DFT results

Ni3PtFe3 (100) [I4mm], 3.8 Å thick layer | DFT-r2SCAN (remark: doubtful: the cell's symmetry or starting geometry may have kept it from a lower structure) | surface energy: 2.25 J/m2
Ru6ZrHf5 (010) [Cmmm], 6.8 Å thick layer | GAM (remark: doubtful: it includes the strain energy of another functional's geometry) | surface energy: 2.72 J/m2
MnCO3 (001) [P2/c], 11.6 Å thick layer | MS-B86bl (remark: not the ground state; doubtful: it includes the strain energy of another functional's geometry) | surface energy: 0.26 J/m2
Ni2Mn (001) [I4_1/amd], 10.8 Å thick layer | MEAM (force field) | surface energy: 1.79 J/m2
AgPdZrMg (110) [F-43m], 9.3 Å thick layer | r²SCAN+SOC | surface energy: 1.32 J/m2
Y3CeS6 (010) [P2_1/m], 7.8 Å thick layer | MACE-MPA-0 (machine-learned potential) | surface energy: 0.71 J/m2
V2Nb4C3 (10-10) [P31m], 9.1 Å thick layer | DFT-PBEsol | surface energy: 3.28 J/m2
Pd2Sc3Mg (110) [P4/mmm], 11.9 Å thick layer | r²SCAN+D3(BJ)-ATM | surface energy: 1.41 J/m2
ordered PbSe0.5Te0.5 (100) [Pmmn], 8.8 Å thick layer | r²SCAN+rVV10+SOC (remark: doubtful: it includes the strain energy of another functional's geometry) | surface energy: 0.36 J/m2
CuPd6Ba2P (11-20) [R-3m], 13.6 Å thick layer | DFT-HSE06 (remark: doubtful: it includes the strain energy of another functional's geometry) | surface energy: 0.79 J/m2
Ga3CrTi4 (100) [I4/mmm], 6.4 Å thick layer | DFT-HSE06 (remark: doubtful: it includes the strain energy of another functional's geometry) | surface energy: 2.02 J/m2
HgCu2GeS3Te (010) [Cm], 7.9 Å thick layer | DFT-PBEsol | surface energy: 0.39 J/m2
RhBa2 (110) [P4_2/mnm], 10.1 Å thick layer | DFT-PBEsol | surface energy: 0.36 J/m2
Rb2NaRhCl6 [P-3m1], (10-10) surface, 12.0 Å film | DFT-PBEsol | surface energy: 0.10 J/m2
Pt2ZrHfLa2 (001) [Ibam], 9.3 Å thick layer | HISS (remark: doubtful: it includes the strain energy of another functional's geometry) | surface energy: 1.43 J/m2
HgGeSe (11-20) [P3m1], 5.9 Å thick layer | WC (remark: doubtful: it includes the strain energy of another functional's geometry) | surface energy: 0.25 J/m2
L12 Fe3Ge (311), 6.5 Å thick layer | DFT-HSE06 (remark: doubtful: it includes the strain energy of another functional's geometry) | surface energy: 1.93 J/m2
Bi2CoTi4 (101) [I4/mcm], 10.9 Å thick layer | DFT (LDA) (remark: doubtful: it includes the strain energy of another functional's geometry) | surface energy: 1.80 J/m2
Nb2ZrHfN4 (11-20) [P3m1], 4.6 Å thick layer | HSEsol (remark: doubtful: it includes the strain energy of another functional's geometry) | surface energy: 2.75 J/m2
AlBiTe3 (010) [P2_1/m], 16.6 Å thick layer | DFT-PBEsol | surface energy: 0.18 J/m2
AgCo (10-10) [P-3m1], 9.3 Å thick layer | MACE-MPA-0 (machine-learned potential) | surface energy: 0.78 J/m2
AlCu3Ag2 (110) [P2/m], 9.4 Å thick layer | SCAN+rVV10 (remark: doubtful: it includes the strain energy of another functional's geometry) | surface energy: 1.48 J/m2
CrCs2F6 (110) [Fm-3m], 12.6 Å thick layer | SevenNet-l3i5 (machine-learned potential) | surface energy: 0.15 J/m2
Ni8ScP2 (001) [C2/m], 6.7 Å thick layer | DFT-HSE06 (remark: doubtful: it includes the strain energy of another functional's geometry) | surface energy: 1.76 J/m2